Simulation summary

crystal & symmetry & theory & interband imaginary permittivity ε″ at 0.5 eV & interband imaginary permittivity ε″ at 0.75 eV & interband imaginary permittivity ε″ at 1 eV & interband imaginary permittivity ε″ at 1.25 eV & interband imaginary permittivity ε″ at 1.5 eV & interband imaginary permittivity ε″ at 2 eV \\
\hline
YMg9Pd3 & C2/m & r²SCAN & 165 & 74 & 37 & 22 & 14 & 9.6 \\
BaNi2Sn2 & P4/nmm & r²SCAN & 77 & 46 & 30 & 22 & 16 & 10 \\